formula; symmetry; theory; result
KBaGdMo3O12; C2, No. 5; r2SCAN; "elastic shear modulus 29 GPa; Young's modulus of elasticity 76 GPa"
Y4Ni3Zn; Pmm2, No. 25; r2SCAN; "elastic shear modulus 22 GPa; Young's modulus of elasticity 60 GPa"
potassium strontium vanadate(210) surface; Pnma, No. 62; r2SCAN+rVV10; specific surface energy 0.7 J/m^2
CoMo3Sb4O4F36; P1; r2SCAN+U+rVV10; "elastic shear modulus 11 GPa; Young's modulus of elasticity 26 GPa"